Calculated properties

Crystal & System & Functional & Remark & Reflected Kr kinetic energy [eV] & Kinetic energy of reflected krypton normalised to its impact energy (E/E$_{0}$) [%] \\
\hline
a-SiO$_{2}$ surface at a free OH coverage of 1.4 per nm² & one impact of a neutral 25 eV Kr atom, incident along the normal, aimed at a point 0.1 Å from the highest Si atom, on a line that passes 1.28 Å from O at the top and 1.96 Å from H 0.1 Å above the top, slab at 0 K & r²SCAN molecular dynamics & not checked against measurements; the total energy wasn't well conserved; one trajectory, not a mean; a learned potential made the glass & 0.51 & 2.1 \\